DFT results

| Formula | Case | Theory | Remark | Result |
|---|---|---|---|---|
| bare TiN(100) | reaction Mo(NtBu)2(NMe2)2 → Mo(NtBu)2(NMe2)* + NMe2* (Mo(NtBu)2(NMe2)2 = bis(tert-butylimido)bis(dimethylamido)molybdenum) at a full inhibitor layer of ethanol (bound by EtOH → C2H5O* + ½ H2; 6.7 per nm²), less one molecule per cell,, 1.78 nm² cell | r2SCAN+rVV10 | - | TS bond length of the reacting Mo–N pair 2.87 Å; TS bond length of the reacting N–Ti pair 2.29 Å |
| bare tungsten(110) | reaction Mo(NtBu)2(NMe2)2 → Mo(NtBu)(NMe2)2* + NtBu* (Mo(NtBu)2(NMe2)2 = bis(tert-butylimido)bis(dimethylamido)molybdenum) at a full inhibitor layer of acetylacetone (enol) (bound by Hacac → C5H7O2* + ½ H2; 2.7 per nm²), less one molecule per cell,, 1.48 nm² supercell | r2SCAN+rVV10 | the inhibitors move aside, over an unknown barrier | TS bond length of the reacting Mo–N pair 2.33 Å; TS bond length of the reacting Mo–W pair 3.21 Å; TS bond length of the reacting N–W pair 2.19 Å |
| bare molybdenum(110) | reaction Mo(NtBu)2(NMe2)2 → Mo(NtBu)2(NMe2)* + NMe2* (Mo(NtBu)2(NMe2)2 = bis(tert-butylimido)bis(dimethylamido)molybdenum) at a full inhibitor layer of (dimethylamino)trimethylsilane (bound by SiMe3(NMe2) → SiC5H14N* + ½ H2; 2.0 per nm²), 1.54 nm² supercell | r2SCAN+rVV10 | the inhibitors move aside, over an unknown barrier | shorter reacting Mo-N distance at the transition state 2.25 Å; longer reacting Mo-N distance at the transition state 2.84 Å |
| amorphous SiO2 surface bearing 4.1 OH groups per nm² | reaction [C2H2N3]* + MoCl5 → Cl* + [C2H2N3]MoCl4 at a full inhibitor layer of 1,2,4-triazole (bound by triazole + OH* → C2H2N3* + H2O; 3.4 per nm²), 1.45 nm² supercell | r2SCAN+rVV10 | one patch of a glass that a learned potential made; the slab has a lower form | TS bond length of the reacting Mo–N pair 3.09 Å; TS bond length of the reacting Cl–Si pair 2.09 Å; TS bond length of the reacting Mo–Cl pair 2.81 Å; TS bond length of the reacting N–Si pair 2.65 Å |
| amorphous Si3N4 with 4.3 NH2 and 4.3 NH per nm² | reaction N-H* + MoCl5 → N-MoCl4* + HCl at a full inhibitor layer of pinacolborane (bound by HBpin + H* → BC6H12O2* + H2; 1.7 per nm²), less one molecule per cell,, 1.16 nm² cell | r2SCAN+rVV10 | one patch of a glass that a learned potential made; the slab has a lower form | TS bond length of the reacting Mo–N pair 2.22 Å; shorter reacting N-H distance at the transition state 1.04 Å; longer reacting N-H distance at the transition state 3.72 Å; TS bond length of the reacting Mo–Cl pair 3.18 Å; TS bond length of the reacting H–Cl pair 2.04 Å |